Simulation summary

In6AlAs7 [I-4m2], -1.5% uniaxial strain along [110] by DFT-PBEsol -> E(ε) − E(0) 0.932 meV/atom, axial stress under uniaxial loading (tensile positive) -0.724 GPa
GaAlAsSb [R3m, #160], (0001)-plane biaxial strain: +1.6%, cell clamped out of plane by DFT-PBE -> E(ε) − E(0) 5.054 meV/atom, average of the two in-plane principal stresses (tension taken as positive) 1.885 GPa
Y$_{3}$Sc$_{3}$InN$_{7}$ [R3m, #160], +0.75% equibiaxial strain in (0001) by PET-OMat-S (machine-learned potential) -> E(ε) − E(0) 1.714 meV/atom, average of the two in-plane principal stresses (tension taken as positive) 2.779 GPa
In$_{2}$GeSiO$_{7}$ [Cm, #8], -1.6% equibiaxial strain in (100) by SevenNet-0 (machine-learned potential) -> E(ε) − E(0) 3.915 meV/atom, average of the two in-plane principal stresses (tension taken as positive) -3.056 GPa